Calculated properties

When the reaction Sn-O-H* + TiCl4 → Sn-O-TiCl3* + HCl (next cycle's ligand exchange; following O-H* + SnCl4 → O-SnCl3* + HCl and then O-SnCl3* + H2O → O-SnCl2(OH)* + HCl and then O-SnCl2(OH)* + H2O → O-SnCl(OH)2* + HCl and then O-SnCl(OH)2* + H2O → O-Sn(OH)3* + HCl; the grafted Sn is bonded to one O and one OH of the surface) on OH-terminated α-cristobalite SiO₂(101) with 4.9 OH nm⁻² as single silanols (periodic cell with a 1.63 nm² cross section) is calculated with r²SCAN+rVV10 (remark: the starting surface has a lower form; charges from the smooth valence density), the Bader charge of the reacting O atom at the transition state is -1.24 e, the Bader charge of the reacting H atom at the transition state is 0.62 e, the Bader charge of the reacting Ti atom at the transition state is 2.07 e and the Bader charge of the reacting Cl atom at the transition state is -0.70 e.
We ran binary-encounter-Bethe (BEB) theory on G0W0 levels//ωB97X-D3(BJ) on gaseous RuCl(OH) (name: chloro(hydroxo)ruthenium) (remark: not checked against measurements) and found that its peak total electron-impact ionization cross section is 11.3 Å² and its electron energy at the peak of the ionization cross section is 76 eV.
We ran r²SCAN ΔSCF on r²SCAN+rVV10 geometries on an O atom (in C6H15O3Ti; bonded to C and Ti, and to Ti of the surface) of the adsorbed product of the step O-Ti(OiPr)3* + H2O → O-Ti(OH)(OiPr)2* + iPrOH (earlier: Ti(OiPr)4 binds at O-H and loses OiPr as iPrOH) on hydroxylated anatase TiO2(001), with 4.7 terminal OH per nm² (coverage 0.78 per nm²) (remark: not checked against measurements; the real surface's full reconstruction is left out; the product may have lower forms) and found that its core-level O 1s binding-energy shift (relative to O bonded to C and Ti in gaseous Ti(OiPr)4) is 0.42 eV and its initial-state part of the O 1s shift (relative to O bonded to C and Ti in gaseous Ti(OiPr)4) is 1.70 eV.
When Pb in the symmetric tilt Σ3(111)/[11̄0] GB of fcc Cu (Γ = 1/0.66 atoms/nm²) is calculated with r²SCAN (remark: only its sign was checked against measurements), the Rice-Wang change in the work of separation per solute atom (negative if embrittling) (solute at its most stable site on either fracture surface) is -2.41 eV and the change in the work of separation per area (solute at its most stable site on either fracture surface) is -0.58 J/m².
When Si-site Tc in zinc-blende Si₀.₅Ge₀.₅ (space group F4̄3m) (an ordered alloy, charge 0, spin 1/2, about D2d symmetry, nucleus: Tc with 4 Ge at 2.42 to 2.43 Å, part of the defect and with the most spin) is calculated with DD-PBE0 on HSE06 geometries (remark: not checked against measurements), the quadrupole coupling eQVzz/h of ⁹⁹Tc is -34.9 MHz.
We ran r²SCAN ΔSCF on r²SCAN+rVV10 geometries on a C atom (in a molecule with no bond to the surface; bonded to 2 C and S) of intact adsorbed PhSH on Ru(0001) with 1 ML of H in fcc sites (adsorption density 0.99 nm⁻²) (remark: its lab check passed, but had no case like this; a charge-transfer final state, so the main line may lie higher) and found that its core-level C 1s binding energy (from the Fermi level, calibrated to one measured line) is 285.08 eV.
We ran rev-vdW-DF2//r²SCAN+rVV10 on the etch step (*Ge)GeF3 + HF(g) → *GeH + GeF4(g) (HF breaking the last Ge-Ge back bond; once the site has reacted with 2 F2) on slab of Ge(110) whose top-layer atoms are each capped with one F (periodic slab with a lateral area of 1.36 nm²) (remark: r2SCAN+rVV10 missed its lab check on barriers) and found that its activation barrier (from the adsorbed state) is 1.99 eV and its transition-state energy (relative to the separated reactants) is 1.79 eV.
We ran RPBE ΔSCF on r²SCAN+rVV10 geometries on a C atom (bonded to 3 H and C; C-C 1.52 Å) of intact adsorbed AlEt3 on pristine W(110) (adsorption density 0.88 nm⁻²) (remark: its lab check passed, but had no case like this; at best metastable, as a reacted form is lower) and found that its core-level C 1s binding energy (from the Fermi level, calibrated to one measured line) is 284.63 eV.
We ran r²SCAN (VASP) on substitutional P on the Au site at the (111) intrinsic stacking fault in gold (space group Fm3̄m) (remark: this method missed its lab check; a lower structure may be missing) and found that its change in the fault energy per 1% of sites (estimated for a dilute random solution) is -5.1 mJ/m².
We ran GGA-PBEsol on S at the coincidence interface of Ru(0001) with bcc Ta(110) (0.76 nm² of interface per solute atom, supercell with 6:5 surface cells, rotation angle 19.5°, in-plane strains in Ta of 0.2% and -1.8%) (remark: the same calculation in r2SCAN missed its lab check; an idealized interface, with no sites tried inside the Ta; the conductor would break within itself first) and found that its Rice-Wang change in the work of separation per solute atom (negative if embrittling) (solute on the Ru fracture surface) is -2.85 eV.
We ran r²SCAN on Cdᵢ diffusion in niobium mononitride (space group P6̄m2) and found that its Bader charge of Cd (at the transition state) is 0.21 e, its magnetic moment of Cd (at the transition state) is 0.01 μB, its relaxation volume (at the transition state) is 27.3 Å³, its shortest Cd-N distance (at the transition state) is 1.96 Å and its shortest Cd-Nb distance (at the transition state) is 2.38 Å.
We ran HSE06-D3(BJ)//r²SCAN+rVV10 on the ligand transfer F* + SiFCl3 → Cl* + SiF2Cl2, which hands Cl to a top Zn atom (originally bonded to 4 F and 1 O) on fluorinated (101̄0)-oriented wurtzite ZnO, fluorine areal density 11.9×10¹⁴ cm⁻² (lateral cell area of 1.34 nm²) (remark: r2SCAN+rVV10 missed its lab check on barriers; the surface is metastable, as it has a lower form) and found that its activation barrier (from the adsorbed state) is 0.50 eV, its transition-state energy (relative to the separated reactants) is -0.05 eV, its reverse barrier (from the adsorbed products) is 1.54 eV and its overall barrier (largest rise from any state to a later one, desorption included) is 0.50 eV.